Calculated properties

Q: What does RPBE//r2SCAN+rVV10 give for the removal of one surface atom as SiF(g) on initially bare Si0.5Ge0.5(100), with buckled dimers (p(2×2)), after adsorbing 1.6 HF per nm² (1.23 nm² cell) (remark: not checked against measurements; an upper bound; one random arrangement of the alloy)?
A: The removal energy (at the easiest site found, with any ligands taken from the surface) is 3.79 eV.

Task: estimate the B2GP-PLYP-D3(BJ)//ωB97X-D3(BJ) result for gaseous SeH(SH) (name: hydrido(sulfanyl)selenium) (remark: not checked against measurements).
Answer: vertical ionization energy 9.52 eV, adiabatic ionization energy 8.69 eV, adiabatic electron affinity 0.92 eV and anion vertical detachment energy 2.13 eV

Task: estimate the r2SCAN+rVV10 result for Pca2₁ ZrO₂ with 6.25% Si on the cation sites ((001) film at -2% biaxial strain, one quasi-random Zr30Si2O64 cell, single domain, axis 1 the long one and 3 along the polarization as counted from fluorite) (remark: functionals disagree widely).
Answer: clamped-ion piezoelectric constant e33 0.60 C/m² and internal-strain part of the piezoelectric constant e33 -1.76 C/m²

Q: What does DD-r2SCAN give for an oxygen divacancy in zincite (zinc oxide) (net spin 1 μB at charge +1 and 0 μB at charge 0) (remark: one charge is never the lowest (negative U); the pair isn't bound at some charges)?
A: The mass-weighted displacement ΔQ between the charge states (+1/0) is 5.32 amu^½ Å and the largest displacement of an atom between the charge states (+1/0) is 0.32 Å.

Task: estimate the r2SCAN+rVV10 result for the band of the symmetric Ge-H stretch of GeH2 bonded to Ge (one mode per cell) at the reacting site after the step Ge2H6(g) → Ge2H5* + H* (at neighbouring atoms of two dimers in one row (bare Si and bare Si)) on clean, 2×1-reconstructed (001) face of silicon (2.4 nm² cell) (remark: not checked against measurements; this method's intensities are noisy on Si and Ge, and weak ones by twofold or more; the product may have lower forms).
Answer: infrared intensity (per cell, field normal to the surface) 22 km/mol

Task: estimate the r2SCAN + Boltzmann transport with a constant mean free path result for NbNiAs (Pnma) (r2SCAN structure, axes b < a < c) (remark: not checked against measurements).
Answer: transverse orbital magnetoresistance Δρ/ρ (averaged over three axes, with field times mean free path at 100 T nm) 7.8 %, transverse orbital magnetoresistance Δρ/ρ (averaged over three axes, with field times mean free path at 1000 T nm) 210 %, longitudinal orbital magnetoresistance Δρ/ρ (averaged over three axes, with field times mean free path at 100 T nm) 4.1 % and longitudinal orbital magnetoresistance Δρ/ρ (averaged over three axes, with field times mean free path at 1000 T nm) 44 %

Q: What does PBEsol ΔSCF on r2SCAN+rVV10 geometries give for an F atom (bonded to B; one of 2 alike) of intact adsorbed BF3 on clean α-Al₂O₃(0001) (coverage 0.73 per nm²) (remark: not checked against measurements; partly dissociated, with a bond stretched by over 18%)?
A: The core-level F 1s binding-energy shift (relative to F bonded to B in gaseous BF3) is -3.45 eV.

Task: estimate the r2SCAN meta-GGA result for the Rh/TiN/Rh trilayer of fcc Rh(111) and Ti-terminated rock-salt TiN(111), 7 atomic planes thick (listed from the bottom up, matched at 9:7:9 surface cells, strained by up to 1.2%, each crystal's close-packed rows turned from the last one's by 19° then 19°, the two leads twinned) (remark: an idealized interface).
Answer: interlayer spacing (between the TiN and the upper Rh) 2.14 Å, shortest N-Rh distance (between the TiN and the upper Rh) 3.36 Å and shortest Ti-Rh distance (between the TiN and the upper Rh) 2.32 Å

Q: What does r2SCAN with half a core hole give for an O atom (of a hydroxyl; neighbours In at 2.19 Å (which has 6 O), In at 2.20 Å (6 O); H at 0.983 Å; 0.98 Å from the defect) at interstitial H (charge +1; as a hydroxyl; nearest metals In at 2.4 Å, In at 2.8 Å, In at 2.8 Å, In at 2.9 Å and Ga at 3.0 Å) in amorphous multicomponent oxide with In, Ga and Zn cations in a mole ratio of 4:1:1 (remark: such values missed their lab check; a learned potential made the glass)?
A: The shift of the onset of the O K-edge absorption (relative to the same atom without the defect) is 2.02 eV and the shift of the centroid of the O K-edge absorption (relative to the same atom without the defect) is 1.29 eV.

Q: What does ωB97M-V with measured sublimation enthalpies and rev-vdW-DF2's formation energy of the solid give for the gas-to-solid reaction forming one NiSi₂(s) from Ni(PF₃)₄(g) and 2 SiH₃N(CH₃)₂(g), with 4 PF₃(g), 2 CH₃NCH₂(g) and 4 H₂(g) as by-products (remark: this method missed its lab check)?
A: The reaction enthalpy at 298 K is 2.51 eV.

Task: estimate the DFT (PBEsol) result for Ruddlesden-Popper Ca3Ti2O7 (stress-free, space group Cmc21, the ideal Ruddlesden-Popper cell's axes a ≤ b).
Answer: lattice constant a 3.827 Å, lattice constant b 3.827 Å, lattice constant c 19.256 Å and volume per formula unit 140.99 Å³

Q: What does rev-vdW-DF2 give for CH2CHCC adsorbed on Mo(321) (remark: this method missed its lab check)?
A: The formation energy (against CH4(g) and H2(g)) is 2.53 eV.

Task: estimate the r2SCAN+rVV10 result for a shorted PbTiO₃-based FeCAP (P4mm phase, (001) orientation) with Pt(001) electrodes (17 cation planes thick, ending in TiO2, fcc Pt strained to fit the film, abrupt single-domain model, with Nb in place of all the outermost cations at its top interface, polarized away from the top interface, at the interface that the polarization points toward) (remark: not checked against measurements).
Answer: distance from the film's outermost cations to the electrode's first plane 2.08 Å, buckling of the electrode's first plane 0.00 Å, Bader charge of the nearer half of the electrode -2.19 e/nm², mean Bader charge of the film's outermost O -1.19 e and greatest height of the film's O beyond its outermost cations -0.44 Å

Task: estimate the optB88-vdW//r2SCAN+rVV10 result for the reaction Si-H* + aniline → Si-NHPh* + H2 on 4H-SiC(0001), with one H on each top Si atom (0.98 nm² cell) (remark: not checked against measurements; on the hexagonally stacked one of this polytype's two terraces).
Answer: reaction energy (from the separated reactants to the adsorbed products) -0.47 eV, reaction energy (from the separated reactants to the separated products) -0.39 eV and desorption energy of the gaseous product 0.08 eV

Task: estimate the B2GP-PLYP-D3(BJ)//ωB97X-D3(BJ) result for the gas-phase dissociative ionization e⁻ + RhCl(NH2) → Rh(NH2) + Cl⁺ + 2 e⁻ (remark: not checked against measurements; a ground state's spin is unsure).
Answer: thermochemical threshold energy at 0 K 16.31 eV

Task: estimate the B2GP-PLYP-D3(BJ)//ωB97X-D3(BJ) result for the neutral Cl loss channel in DEA to gaseous AlCl₃(PH₃) leaving AlCl₂(PH₃)⁻ as a loosely bound complex (remark: not checked against measurements).
Answer: thermochemical threshold energy at 0 K 3.33 eV

Task: estimate the r2SCAN+rVV10 result for an inhibitor layer of trimethylamine (bound by NMe3 → NMe3*) on a-HfO₂ slab with 6.7 surface OH per nm² (1.19 nm² cell) (remark: this method missed its lab check on layers' densities and losses; one more molecule would fit; one patch of a glass that a learned potential made; this layer may not form).
Answer: saturation coverage (until sites run out or further molecules gain over 0.5 eV less than the first) 1.7 molecules per nm²

Q: What does rev-vdW-DF2 give for the band of the O-H stretch of weakly hydrogen-bonded OH bonded to Si (one mode per cell) at the reacting site after the step O-H* + SiMe2(NMe2)2 → O-SiMe2(NMe2)* + HNMe2 on α-cristobalite SiO₂(101) surface with 4.9 single silanol groups per nm² (1.6 nm² cell) (remark: the product may have lower forms)?
A: The mean length of the stretching bonds is 0.980 Å.

Q: What does HSE06 on r2SCAN geometries give for a Ga atom (bonded to 4 O; 3.97 Å from the defect) at an O vacancy holding two H (charge 0; as two H on metals; the missing O was bonded to 4 Ga; nearest metals Ga at 1.8 Å, Ga at 2.1 Å, Ga at 2.2 Å, Ga at 2.3 Å and Ga at 3.2 Å) in amorphous Ga2O3 (remark: such values missed their lab check; a learned potential made the glass)?
A: The quadrupole coupling C_Q of ⁷¹Ga is 11.2 MHz.

Q: What does r2SCAN+rVV10 give for the band of the torsion of OH2 bonded to Ga (mixed with the bend of OH bonded to Ga; the highest in wavenumber of 3 such; one mode per cell) on GaN(0001) with 0.75 ML OH and 0.25 ML H₂O on the top-layer Ga atoms (1.0 nm² cell) (remark: the slab has an unscreened polarization field)?
A: The share of the named motion in the band is 67 %.

Task: estimate the r2SCAN meta-GGA result for an In atom (with a share of the trapped electrons; neighbours O at 2.15, 2.18, 2.19 and 2.20 Å; nearest metal In at 2.97 Å; 2.79 Å from the defect) at interstitial H (charge -1; as a hydroxyl; nearest metals In at 2.5 Å, In at 2.7 Å, In at 2.7 Å, In at 2.7 Å and In at 2.8 Å) in amorphous In-Ga oxide (In:Ga = 3:1) (remark: not checked against measurements; a learned potential made the glass; it may ionize in a larger cell; metals trap two of the electrons, and in HSE06 such forms are almost never as stable as charge +1; without the cell's charged background, about 0.2 eV higher per unit of positive charge; with the core hole its sign may differ).
Answer: initial-state In 1s binding-energy shift (relative to its element's mean in the defect-free film) 0.10 eV and initial-state In 1s binding-energy shift (relative to the same atom without the defect) -0.14 eV

Task: estimate the r2SCAN-D4/SMD//B3LYP-D4 result for the aqueous cleavage of the Al-O bond of [C2H8AlO8]⁺ (SMILES O=C1[O][Al+:1](<-[OH2])(<-[OH2])(<-[OH2])(<-[OH2:2])[O]C1=O, between its mapped atoms) by water (3 further explicit waters, in pure water, water exchange) (remark: this method missed its lab check).
Answer: Gibbs energy of the reactant complex relative to the separated reactants (25 °C) -26.0 kJ/mol, Gibbs energy of the transition state relative to the separated reactants (Al-O breaks, 25 °C) 10.2 kJ/mol and Gibbs energy of the product complex relative to the separated reactants (25 °C) -29.6 kJ/mol

Q: What does r2SCAN meta-GGA give for bcc tantalum?
A: The lattice constant a is 3.305 Å.
Experiment gives Ta (Im-3m) a = 3.3 Å (cubic).

Q: What does CCSD(T)//ωB97X-D3(BJ) give for gaseous MgF2 (name: magnesium difluoride) (remark: not checked against measurements)?
A: The adiabatic ionization energy is 13.00 eV, the vertical electron affinity is 0.32 eV, the adiabatic electron affinity is 0.68 eV and the anion vertical detachment energy is 1.33 eV.